DFT results

| formula | space group | theory | density of states within about 0.2 eV of the Fermi level [states/eV per atom] |
|---|---|---|---|
| orthorhombic Zr$_4$NiCu | Cmmm | HSE06 | 0.475 |